Computed values

DFT-r2SCAN gives the (210) surface of ZrWCo₄ intermetallic (No. 216) a surface energy of 2.73 J/m².

DFT-r2SCAN predicts that MnAs (manganese arsenide) (No. 225) has a density of 6.04 g/cm³, a cohesive energy of 3.45 eV/atom and a states at Fermi level of 0.298 per eV per atom. As measured, MnAs (P63/mmc) has a density of 6.3 g/cm³.

DFT-r2SCAN predicts that the lanthanum palladium oxide La₂Pd₂O₇ (No. 227) has a volume of 13.2 Å³ per atom.

r²SCAN+rVV10 predicts that KSrCa3Co8GaGe7 (I4mm) has a shear modulus of 28 GPa and a Young's modulus of 67 GPa.

DFT-r2SCAN gives Na₂BiSbO₆(010) (No. 34) an ionization potential of 6.41 eV.

DFT-r2SCAN predicts that the tantalum vanadium carbide TaVC₂ (No. 166) has a formation energy of -0.58 eV per atom.

r²SCAN+D4 predicts that GeTeO₄ (No. 11) has a net magnetic moment of 0.00 μB per atom.

r²SCANh gives the potassium strontium yttrium telluride KSr₂YTe₄ (No. 65) a volume of 36.7 Å³ per atom.

DFT-r2SCAN gives MnIr₂ intermetallic (No. 139) a bulk modulus of 228 GPa.

DFT-r2SCAN gives Ca₂PdAu intermetallic (No. 225) a bulk modulus of 57 GPa.

r²SCAN+D4 gives AlSi2Te (P-3m1) a net magnetic moment of 0.00 μB per atom.

r²SCAN+rVV10 gives CrB-type yttrium monosilicide(010) (No. 63) a surface energy of 1.25 J/m².

DFT-r2SCAN gives KCu₂PS₄ (No. 57) (no spin) a formation energy of -0.59 eV per atom.

DFT-r2SCAN gives Mn2GaAl3B2 (Pmmn) a largest atomic moment of 1.24 μB, a magnetisation of 0.00 T, a size of the spin polarisation at Fermi level of 0.00 % and a lead of parallel spins over the best other order of -50 meV per magnetic atom.

r²SCAN+rVV10 predicts that the (012) surface of cesium thallium lead bromide Cs₆TlPb₅Br₁₈ (No. 2) (remark: perhaps lowered by a distortion) has a surface energy of 0.26 J/m².

r²SCAN+rVV10 gives SeO₂ (selenium dioxide) (No. 4) a density of 4.03 g/cm³ and an energy above competing phases of 43 meV/atom. In the lab, SeO2 (selenolite, P42/mbc) shows a density of 4.162 g/cm³.